Within HSE06 hybrid DFT, In2NaKO4 (R-3m) is found to have a calculated least direct gap of 3.69 eV.